We ran optB88-vdW//r²SCAN+rVV10 on the reaction MoO2Cl2 → MoOCl* + O* + Cl* (in which further bonds part too, opening one of the surface's Si-Si bonds, with one of its O inserted into a bond of the surface) on Si(100)-(2×1), with one Cl on each dimer atom (1.18 nm² cell) (remark: not checked against measurements; other bonds change too) and found that its reaction energy to the adsorbed products, relative to the separated reactants is 1.05 eV.

We ran r²SCAN+rVV10 on the reaction [C4H10O2Si]H* + Hf(NMe2)4 → [C4H10O2Si]Hf(NMe2)3* + HNMe2 (Hf(NMe2)4 = tetrakis(dimethylamido)hafnium) at a full inhibitor layer of butyltrihydroxysilane (bound by Si(nBu)(OH)3 + H* → SiC4H11O2* + H2O; 2.8 per nm²) on amorphous SiO2 film surface with an areal OH density of 4.1/nm² (1.45 nm² supercell) (remark: not checked against measurements; one patch of a glass that a learned potential made; the slab has a lower form) and found that its reaction energy to the adsorbed products, relative to the separated reactants is -2.03 eV and its ΔE_rxn (separated reactants → separated products) is -1.31 eV.

We ran optB88-vdW//rev-vdW-DF2 on CH3CH2C(C)O* → CH3CHC(C)O* + H* on Ru(10-15) (remark: not checked against measurements) and found that its reaction energy for separately adsorbed reactants and products is -0.32 eV.

We ran rev-vdW-DF2//r²SCAN+rVV10 on the etch step *WO2 + *O → WO3(g) (the W is an adatom, and takes O from the terrace) on W(110) + 0.9 O nm⁻² (terrace) (1.13 nm² surface cell) (remark: not checked against measurements) and found that its overall reaction energy to the desorbed products is 6.75 eV, its reaction energy to the adsorbed products, before desorption is 0.89 eV, its reaction energy of the product desorption step is 5.86 eV, its energy of reaction forming the adsorbed product, lowest-energy structure found is 0.76 eV and its energy to desorb the gaseous product from its lowest-energy adsorbed form found is 5.99 eV.

We ran rev-vdW-DF2 on the reaction Al(dmap)I2* → Al(dmap)I* + I* on Al-terminated θ-CuAl2(001) (dmap: 1-dimethylamino-2-propoxide) (remark: this method puts whole depositions too far uphill) and found that its reaction energy for separately adsorbed reactants and products is 0.00 eV.

When the reaction O-H* + Hf(NMe2)4 → O-Hf(NMe2)3* + HNMe2 (Hf(NMe2)4 = tetrakis(dimethylamido)hafnium) at a full inhibitor layer of (dimethylamino)trimethylsilane (bound by SiMe3(NMe2) + H* → SiC3H9* + C2H7N; 2.5 per nm²) on amorphous-like RuO2 layer on Ru(0001) with 3.8 surface OH per nm² (modelling Ru's native oxide) (1.57 nm² supercell) is calculated with rev-vdW-DF2//r²SCAN+rVV10 (remark: not checked against measurements; a surface atom is drawn up, over an unknown barrier; its electronic state is in doubt; one patch of a glass that a learned potential made; the separated products may be too high), the ΔE_rxn (separated reactants → separated products) is 0.08 eV.

When the reaction Si-O + HF → Si-F + H-O of one molecule with one Si-O bond in amorphous Si2N2O (at one 1.63 Å bond picked for a low transition state, with the attacked Si bonded to 3 O and 1 N, and the leaving O to 2 Si at an angle of 120° to the bond) is calculated with r²SCAN on r²SCAN+rVV10 geometries (remark: the same calculation in r2SCAN+rVV10 missed its lab check on reaction energies; a learned potential made the glass; the attacked bond doesn't fully break), the ΔE_r with respect to the isolated gas molecule and the empty glass host (exothermic if < 0) is -0.91 eV.

We ran rev-vdW-DF2 on the reaction CH3C(CH2)OH* → CH3C(CH)OH* + H* on Ir(111) (remark: not checked against measurements) and found that its reaction energy for separately adsorbed reactants and products is -0.05 eV.